Calculated properties

crystal  space group  method  remark  result
Fe₂Te₃O₈  C2/c  r²SCAN  -  max. atomic spin moment ms 3.640 Bohr magnetons
high quartz (SiO₂)  -  HSE  doubtful: it includes the strain energy of another functional's geometry  relative energy E_rel (reference: P3221 structure) 2.74 meV/atom
Zn₂MnGe₂  Imm2  WC  -  average DOS within approximately ±0.2 eV of the Fermi level 0.432 states/eV per atom; spin polarization P close to the Fermi level -19.40 %; max. atomic spin moment ms 2.980 Bohr magnetons
MgPb3Zn2Te6  P3m1  HSEsol  -  calculated band gap Eg 0.77 eV